formula  space group  case  method  remark  result
RbSrCl3 (100) surface  Pnma  7.9 Å film  PBEsol  -  VBM depth below vacuum 6.83 eV
AgCN4H4  P-1  neutral N-on-Ag antisite defect, 40-atom cell  LDA  doubtful: differences from other cells or methods may come from unequal k-meshes, smearings or other settings  largest local spin magnetic moment μ_spin 0.848 μB